Simulation summary

platinum dialuminide (space group Fm-3m, cubic), fluorite-type structure, in compression along [111], other stresses relaxed / DFT-PBEsol (remark: past the first instability in r2SCAN) / true compressive stress (at 20% compressive strain): 24.5 GPa / true compressive stress (at 22% compressive strain): 26.1 GPa